Simulation summary

Compound  Space group  Method  Calculated E$_{g}$ [eV]
HfPt$_{2}$Ge$_{3}$  #6  hybrid DFT (HSE06)  0.00